MnNiLiO4 (space group Imma) | r2SCAN+U | bulk modulus B_0 139 GPa